compound, symmetry, case, theory, result
Mn-Co-Pb compound MnCo₂Pb, Fm-3m, uniaxial strain ∥ [001]: +1.5%, PBEsol+DMFT, largest lasting moment of a d shell in the paramagnet 3.589 μB; largest instantaneous moment of a d shell 3.731 μB
MgVF5, C2/c, -, HSE, largest spin moment on one atom 1.862 μB
Cd-Sc-Zr compound CdSc₂Zr, P4/mmm, -, r²SCAN, volume 23 Å³/atom
Zr3MoRu2Si3, Amm2, -1.5% uniaxial strain along [001], r²SCAN, "energy relative to the unstrained cell 3.377 meV/atom; uniaxial stress, positive in tension -4.239 GPa"
Pd-Ag-Bi compound Pd₃Ag₂Bi, Cmmm, -, r²SCAN, volume 17 Å³/atom
SrLaZn2Si2, P-3m1, -, BLYP, computed band gap 0.0 eV
Ag-In compound AgIn₈, I4/mmm, external pressure of 6 GPa, r²SCAN, volume 23 Å³/atom
Sr2CaTi3O9, Pm, -, r²SCANh, computed smallest direct gap 3.467 eV
CAl4I6O, R3m, -, rVV10, hole mass (harmonic mean over directions) 0.843 m_e
CdZn₅SSe₅, P3m1, uniaxial strain ∥ [11-20]: -0.8%, MACE-MPA-0 (machine-learned potential), "energy relative to the unstrained cell 0.320 meV/atom; uniaxial stress, positive in tension -0.529 GPa"
Hg3SeTe2, Cm, Imm2 order, r²SCAN, energy relative to the Cc order 0.490 meV/atom
Sc₄SnSbTe₂, P2/m, -, GGA-PBEsol, volume 25 Å³/atom
orthorhombic MnAl₆, -, uniaxial strain ∥ [001]: -2.25%, GGA-PBEsol, volume 15 Å³/atom
Y-Ni-Ag compound Y₃Ni₂Ag₃, P-62m, "+2% biaxial strain in (0001), no Poisson relaxation", GGA-PBEsol, "energy relative to the unstrained cell 9.531 meV/atom; mean in-plane stress, positive in tension 3.736 GPa"
Co4AgRu5, P4/mmm, -2% uniaxial strain along [100], GGA-PBEsol, "density of states within about 0.2 eV of the Fermi level 1.264 states/eV per atom; spin polarisation near the Fermi level -2.09 %; energy relative to the unstrained cell 5.632 meV/atom; uniaxial stress, positive in tension -7.375 GPa"
Ti-Cu-Al compound TiCu₂Al, P6₃/mmc, +0.75% (0001) biaxial strain, HSE, density of states within about 0.2 eV of the Fermi level 0.248 states/eV per atom